Simulation summary

| Compound | Symmetry | Method | Result |
|---|---|---|---|
| monoclinic FrNbS4 | C2/c | r2SCAN+rVV10 shifted to the HSE06 gap | refractive index at 589 nm (at 23° from a) 2.26; refractive index at 589 nm (at 24° from c) 2.59; refractive index at 589 nm (along b) 3.09 |
| cubic HfRhPdAl | F-43m | DFT-r2SCAN | states at the Fermi level 0.56 per eV per atom |
| Na4Ac3NpS8 | R-3m | r2SCAN+rVV10 | volume 26.1 Å³ per atom |
| orthorhombic ScIn5 | Cmmm | DFT-r2SCAN | mean Bader charge (Sc) 1.38 e; mean Bader charge (In) -0.28 e |
| monoclinic Cu(VO)2(PO4)2 | P21/c | r2SCAN+U | largest spin moment within a sphere 0.75 μB; best other order less best altermagnet -2.2 meV per magnetic atom |
| Rb2InHCl6 | Cm | r2SCAN+rVV10 | mean Bader charge (Rb) 0.88 e; mean Bader charge (In) 1.70 e; mean Bader charge (H) 0.37 e; mean Bader charge (Cl) -0.64 e |
| tetragonal Zr4FeRu3 | P4/mmm | DFT-r2SCAN | volume 17.1 Å³ per atom |
| Ag2B2SeS3 | C2 | DFT-r2SCAN | bulk modulus 90 GPa |
| monoclinic MgPd3B | Cm | DFT-r2SCAN | interband ε2 (3 eV) 12; interband ε2 (5 eV) 5.9 |
| monoclinic Nb8V2Mo | C2/m | DFT-r2SCAN | volume 17.1 Å³ per atom |
| orthorhombic CaMnTi2N4 | Cmcm | DFT-r2SCAN | field gradient Vzz (Ca) -2.39 ×10²¹ V/m²; field gradient's asymmetry (Ca) 0.99; quadrupole coupling size (Ca) 2.36 MHz; highest NQR line (Ca) 0.452 MHz; field gradient Vzz (Mn) 1.59 ×10²¹ V/m²; field gradient's asymmetry (Mn) 0.73 |
| orthorhombic Ba3Au9Sn2 | Immm | DFT-r2SCAN | reflectance (450 nm) 54 %; reflectance (550 nm) 63 %; reflectance (633 nm) 62 %; reflectance (650 nm) 62 % |
| monoclinic BaPb2MnBr8 | P2/m | r2SCAN+U+rVV10 | field gradient Vzz (Ba) 7.13 ×10²¹ V/m²; field gradient's asymmetry (Ba) 0.60; quadrupole coupling size (Ba) 40.7 MHz; highest NQR line (Ba) 21.5 MHz; field gradient Vzz (Pb) 3.74 ×10²¹ V/m²; field gradient's asymmetry (Pb) 0.78 |
| orthorhombic Mg6Bi3Sb | Cmc21 | r2SCAN+rVV10 | electron density of states mass 0.28 m_e; effective density of conduction states at 300 K 3.7e+18 per cm³; distance to the next conduction band 0.00 eV; hole mass 0.54 m_e; hole density of states mass 0.63 m_e; effective density of valence states at 300 K 1.3e+19 per cm³ |
| tetragonal MnPt12Zn3 | P4/mmm | DFT-r2SCAN | sizes of spin moments (with spin-orbit coupling, Mn) 4.01 μB; net spin moment (with spin-orbit coupling) 4.13 μB per formula unit |
| orthorhombic RbFeCl4 (rubidium tetrachloroferrate(III)) | Pnma | r2SCAN+U+rVV10 | mean spins with what they induce (Fe) 5 μB |